Sc3HfSb2C2 (P3m1) / SevenNet-l3i5 (machine-learned potential) / shear modulus (Hill average) 47.67 GPa / Young's modulus (Hill average) 124.1 GPa / elastic constant C11 170.9 GPa / elastic constant C12 84.17 GPa / elastic constant C13 66.61 GPa / elastic constant C33 162.1 GPa
rhombohedral CdScAsSe (R3m, rhombohedral) / DFT-PBEsol / elastic Debye temperature 162.1 K
WMo2 (P4/mmm), on the lattice of TaMo2 / DFT-r2SCAN / phonon-limited resistivity at 300 K 7.5 μΩ cm
rhombohedral LiYSeTe (R3m, rhombohedral) / DFT-PBEsol / volume 24.8 Å³ per atom